Calculated properties

## InGaZnO$_4$ in the R3m structure with 25% Ce occupancy of the Ga positions (dopant density 3.1×10²¹ cm⁻³), periodically doped crystal, Ga and Zn segregated by layer, neutral dopants, cell held at the pristine r2SCAN size and shape, no spin-orbit interaction
DFT-r2SCAN results
remark: not checked against measurements; its carriers are neither clearly free nor bound
mean energy of the second-lowest minority-spin Ce f level in the conduction band (above the valence band edge): 4.15 eV
bottom of the second-lowest minority-spin Ce f level in the conduction band (above the valence band edge): 3.83 eV
top of the second-lowest minority-spin Ce f level in the conduction band (above the valence band edge): 4.70 eV
filling of the second-lowest minority-spin Ce f level in the conduction band: 0.0 %
share on Ce of the second-lowest minority-spin Ce f level in the conduction band: 91 %